First-principles data

We ran r2SCAN meta-GGA on the In(W) defect (site 2 of 2) in NbW2MoSe8 (niobium tungsten molybdenum selenide) (space group #156) (1-in-8 replacement) (remark: doubtful: it includes the strain energy of another functional's geometry) and found that its substitutional energy is 4.0 eV.
We ran r2SCAN meta-GGA on YGe3 (space group Cmcm) and found that its atomic volume is 21 A^3/atom.
When the (110) face of TaWMo2 intermetallic (space group #225) (4.5 Å thin film) is calculated with r2SCAN+rVV10 (remark: doubtful: it includes the strain energy of another functional's geometry), the surface energy σ is 3.3 J m-2.
We ran DFT (PBEsol) on a film, in (100) orientation, of ordered Sc0.6In0.4N (approximately 9 Å thick, {211} in cubic notation, with gallium replacing the outermost scandium) and found that its mean distance to the closest neighbouring atom is 2.035 Å, its distance between the outermost atomic planes is 8.184 Å and its shortest interatomic distance between a substituted site and the remainder of the film is 1.896 Å.
We ran DFT (PBEsol) on ScGaAlN3 (scandium gallium aluminum nitride) (space group #44) and found that its atomic volume is 10 A^3/atom.
When the (110) face of GaP (gallium phosphide) (17.3 Å thin film) is calculated with PET-OMAD-S (machine-learned potential), the surface energy σ is 0.9 J m-2. As measured, it has a surface energy of 1.9 J/m² (zinc-blende, (110) face).
When a freestanding sheet of Hf2ZrS6 (hafnium zirconium sulfide) (space group #148) (layer count 2) is calculated with r2SCAN+rVV10, the E_vac − E_CBM is 5.3 eV.
We ran PET-OMat-S (machine-learned potential) on BaSrSbVO6 (space group Pm) (remark: doubtful: it relaxed to a cell whose proportions differ from the given one's by over 8%) and found that its G_VRH is 28.80 GPa, its Hill-averaged Young's modulus is 76.10 GPa, its frequency of the highest optical mode at Γ in the computed cell is 771.8 cm-1, its E_mix (ref. Ba2SbVO6 and Sr2SbVO6, both Pm) is 9.004 meV/atom, its Poisson's ratio (Voigt–Reuss–Hill average) is 0.321 and its longitudinal acoustic velocity (polycrystalline average) is 4.794 km/s.
When CsKAgBiI6 (space group #216) is calculated with PET-OMAD-S (machine-learned potential), the frequency of the highest optical mode at Γ in the computed cell is 129.8 cm-1.
We ran HSE06@PBE on a sheet of CdZnCl4 (space group C2/m) (1 layer) and found that its calculated lowest direct bandgap is 5.430 eV.
When Mg3SbAsP4 (space group P-43m) is calculated with WC, the heat of formation is -0.1 eV per atom.
When ordered GaAs0.6Sb0.4(010) surface (space group #8) (6.3 Å thin film) is calculated with PBE+D3(BJ), the E_vac − E_CBM is 4.5 eV.
We ran PBE0 on ordered Ga0.5Al0.5N (space group #156) and found that its calculated largest gap near EF is 4.631 eV and its calculated HOMO-LUMO gap is 4.631 eV.
When NaCl-type NaI(110) surface (11.3 Å thin film) is calculated with DFT (PBEsol), the E_vac − E_CBM is 2.4 eV. Experimentally, NaI (Fm-3m) has an electron affinity of 1.5 eV.
We ran DFT (PBE) on the (111) face of NiTi2 intermetallic (space group #225) (13.3 Å thin film) and found that its E_vac − EF is 2.3 eV.
We ran DFT-LDA on the (11-20) surface of In2NP (space group P3m1) (3.9 Å film) and found that its E_vac − E_CBM is 4.2 eV.